SnGeSb2Te5(010) (space group Cm), 9.2 Å slab by DFT-PBEsol => average distance from each atom to its closest neighbor 2.865 angstrom, film thickness measured between the outermost atomic centers 6.845 angstrom, shortest interatomic distance 2.707 angstrom
CoAl2(001) (space group I4/mmm), 12.4 Å slab by DFT-PBEsol => average distance from each atom to its closest neighbor 2.475 angstrom, film thickness measured between the outermost atomic centers 10.84 angstrom, shortest interatomic distance 2.464 angstrom
zinc silicon diphosphide (ZnSiP2) (space group R3m), (11-20) surface, 5.7 Å slab by DFT-PBEsol => average distance from each atom to its closest neighbor 2.233 angstrom, film thickness measured between the outermost atomic centers 4.472 angstrom, shortest interatomic distance 2.167 angstrom
Mg2STe (space group P3m1), (11-20) surface, 8.6 Å film by DFT-PBEsol => average distance from each atom to its closest neighbor 2.520 angstrom, film thickness measured between the outermost atomic centers 7.439 angstrom, shortest interatomic distance 2.346 angstrom
Ta2PdSe6 (space group C2/m), sheet, 2 layers by PBE+D3(BJ) => average distance from each atom to its closest neighbor 2.535 angstrom, distance between the outermost atomic planes 9.998 angstrom, average interlayer spacing 6.085 angstrom
NaCl-type barium monosulfide(110), 20.2 Å slab by DFT-PBEsol => average distance from each atom to its closest neighbor 3.107 angstrom, film thickness measured between the outermost atomic centers 17.75 angstrom, shortest interatomic distance 3.034 angstrom
α-Hg2MoO4 (space group C2/c), sheet, 1 layer by r²SCAN+rVV10 => average distance from each atom to its closest neighbor 1.904 angstrom, distance between the outermost atomic planes 4.535 angstrom, a-axis length 4.876 angstrom, unit-cell parameter b 8.012 angstrom
Si2AsP (space group Cm), 2D sheet, 1 layer thick by PBE+D3(BJ) => average distance from each atom to its closest neighbor 2.304 angstrom, distance between the outermost atomic planes 4.776 angstrom, a-axis length 3.589 angstrom, unit-cell parameter b 20.71 angstrom